Calculated properties

PBEsol run on rhombohedral LaNiSi₂ (R3̄m) finished: formation energy = -0.8 eV/atom
WC run on Bi2OS2 (C2/m) finished: formation energy = -0.7 eV/atom
PBEsol run on NaLiMnI4 (I-4) finished: formation energy = -1.0 eV/atom
SevenNet-l3i5 (machine-learned potential) run on rhombohedral ordered MgAl₁.₅Ga₀.₅O₄ (R3̄m) finished: formation energy = -2.8 eV/atom
PET-OMat-S+D3(BJ) (machine-learned potential) run on In2GeTe (I-42d) finished: formation energy = -0.1 eV/atom
LDA run on hexagonal CsMnBr₃ (caesium manganese bromide) (P6₃/mmc) (remark: not the ground state; doubtful: it includes the strain energy of another functional's geometry) finished: formation energy = -1.3 eV/atom
MACE-MPA-0 (machine-learned potential) run on monoclinic SrIrO₄ (C2/c) finished: formation energy = -1.6 eV/atom
WC run on orthorhombic TlF (thallium monofluoride) (Pmmn) (remark: doubtful: it includes the strain energy of another functional's geometry) finished: formation energy = -1.7 eV/atom [experimental value: TlF (Pbcm): formation enthalpy = -324.6 kJ/mol, or -1.682 eV/atom (298 K)]